Computed values

According to r²SCAN+rVV10, H2O adsorbed on a full inhibitor layer of 1,2,4-triazole (bound by triazole + OH* → C2H2N3* + H2O; 3.4 per nm²) on amorphous SiO<sub>2</sub> surface bearing 4.1 OH groups per nm² (1.45 nm² cell) (remark: one patch of a glass that a learned potential made; the slab has a lower form) has a change in the cell's dipole moment on adsorption (positive if its positive end points outward) of 0.30 e Å, a ΔE<sub>ZPE</sub> of adsorption of 0.12 eV and a harmonic adsorption entropy at 250 °C and 1 bar of -165 J/(mol K).

At the DFT-r2SCAN level, a silicon self-interstitial (Si<sub>i</sub>) in Si (in its lowest form at each charge) shows a triply degenerate eigenvalue of the elastic dipole tensor (q = +2, E<sub>F</sub> = E<sub>v</sub>, > 0 for dilatation of the crystal) of 7.3 eV.

According to DFT-PBEsol, the (11-25) twin grain boundary in WC-structured WC (remark: not checked against measurements) has a σ<sub>GB</sub> (grain boundary energy) of 3.976 J/m^2.

At the HSE06+D3(BJ)//r²SCAN+rVV10 level, Ta_2/ZnO(10-10) (wurtzite, bare surface) (lowest form found, including any reaction with the surface) (remark: the same calculation in r2SCAN+rVV10 missed its lab check; it reacts with the surface, and a lower structure may well be missing; the program warned about an electronic state) shows a per-atom dissociation energy of the supported cluster into isolated adatoms of 0.91 eV and an average binding energy per atom of the supported cluster, free-atom reference (positive = bound) of 8.31 eV.

According to DFT-PBEsol, Mg-substituted polar orthorhombic HfO<sub>2</sub> with Mg on 6.25% of cation sites and 3.12% of the O sites vacant to compensate it (stress-free, one quasi-random Hf30Mg2O62 cell, uniform polarization reversal with the polar and spacer layers swapping roles) (remark: the same calculation in r2SCAN+rVV10 missed its lab check; another path to the same state is lower; real films switch at far lower fields) has an E<sub>c</sub>,int from the path's maximum slope, forward direction of 18.6 MV/cm and an E<sub>c</sub>,int from the path's maximum slope, backward direction of 16.0 MV/cm.

According to HSE06 on r²SCAN geometries, an O atom (bonded to 2 In and 2 Zn; 2.52 Å from the defect) at an O vacancy (charge 0; the missing O was bonded to 2 In and 2 Zn; nearest metals In at 1.6 Å, Zn at 1.8 Å, Zn at 2.1 Å, In at 2.3 Å and Ga at 3.7 Å) in amorphous 5:1:6 indium-gallium-zinc oxide (remark: such values missed their lab check; a learned potential made the glass) has a ¹⁷O quadrupolar coupling constant C_Q of -2.80 MHz.

According to r²SCAN + transition-state theory, oxygen vacancy in low-density amorphous InGaZnO<sub>4</sub> (5.24 g/cm³) (168-atom sample no. 4) (remark: a learned potential made the glass; not checked against measurements) has a log10 D (cm²/s) at 100 °C, q = +2 of -23.5, a log10 D (cm²/s) at 200 °C, q = +2 of -19.2, a log10 D (cm²/s) at 300 °C, q = +2 of -16.4 and a log10 D (cm²/s) at 400 °C, q = +2 of -14.5.

At the DFT-HSE06 level, a silicon dangling bond with three oxygen neighbors close to the interface of nitrided SiO<sub>2</sub> with Si(001) (5.9 Å into the amorphous SiO2 from interface 1) (remark: one site in one model; this method missed its lab check) shows an isotropic Si-29 hyperfine coupling constant of the atom with the largest spin density, charge state 0 of -1101.6 MHz.